Compound, Case, Method, Remark, Result
Si(111) with one F on each top Si atom, "etch step (*Si)3SiF + H2O(g) + H2O(g) → (*Si)3Si(OH) + HF(g) + H2O(g) (H2O replacing F, with a second H2O as the proton's relay), periodic surface cell, 1.15 nm² in area", r2SCAN+rVV10, not checked against measurements, "co-adsorption energy of both molecules before reaction (negative if bound) -0.88 eV; overall reaction energy, separated reactants to separated products 0.28 eV; E(adsorbed products) − E(separated reactants) -0.68 eV; E_des,total (both gaseous products) 0.96 eV"
α-quartz SiO2(10-10) with 7.6 vicinal silanols per nm², "etch step (*O)3Si(OH) + HF(g) + NH3(g) → (*O)2SiF(OH) + *OH + NH3(g) (HF breaking the Si-O back bond, with NH3 as the proton's relay), simulation box with 1.31 nm² in-plane area", HSE06-D3(BJ)//r2SCAN+rVV10 with a CCSD(T) cluster correction, not checked against measurements, co-adsorption energy of the two reactant molecules (negative if bound) -1.13 eV; overall reaction energy (isolated reactants to isolated products) 0.51 eV; final-state energy relative to the separated reactants (products still adsorbed) 0.07 eV